Within HSE06 on r²SCAN geometries, an O atom (bonded to 2 Ga and 1 Zn; 3.46 Å from the defect) at interstitial H (charge +1; as a hydroxyl; nearest metals Zn at 2.4 Å, Ga at 2.6 Å, Ga at 2.6 Å, In at 3.1 Å and Zn at 3.2 Å) in amorphous InGaZnO4 of low density (5.53 g/cm³) (remark: such values missed their lab check; a learned potential made the glass) is found to have a ¹⁷O quadrupole coupling C_Q (eQV_zz/h) of -5.50 MHz.